Computed values

Task: estimate the r²SCAN result for NaHg3 (space group Pm-3m).
Answer: phonon-limited resistivity at 300 K along the most conductive direction (r2SCAN) 22.77 μΩ·cm, r2SCAN electrical resistivity anisotropy ratio (max/min) 1, Ziman resistivity ρe-ph at T = 77 K (r²SCAN) 5.57 μΩ·cm, temperature coefficient of the phonon-limited resistivity at 300 K in r2SCAN 0.34 % per K, τ_Drude(300 K) 6.3 fs and r2SCAN plasma frequency 5.85 eV

Q: What does r2SCAN, for one domain at 0 K give for CaZnGeO4 (space group I-4)?
A: The magnitude of the longitudinal piezoelectric coefficient d33 along c is 0.0 pC/N.

Q: What does PBEsol give for Sc2RhIr (space group Fm-3m, No. 225)?
A: The formation energy from the elements is -1.02 eV per atom.

Task: estimate the HSE06 result for YNi2ScO6 (space group R3, No. 146).
Answer: formation energy from the elements -2.33 eV per atom

Task: estimate the PBEsol result for Rh2ZnIn (space group Fm-3m, No. 225).
Answer: electron-phonon resistivity at 300 K 3.6 μΩ·cm

Task: estimate the r2SCAN+rVV10 result for Mg5Hg4Sb (space group P4/mmm, No. 123).
Answer: magnetic moment 0.00 μB/atom

Q: What does r2SCAN+rVV10 give for Zn3Mo4S8Cl6 (space group P312)?
A: The formation energy from the elements is -1.15 eV per atom.

Q: What does r2SCAN, of the electrons alone, at long wavelengths give for beta-UO2(SO4) (space group P21/c)?
A: The index of refraction (n) is 1.801 and the n_max − n_min is 0.112.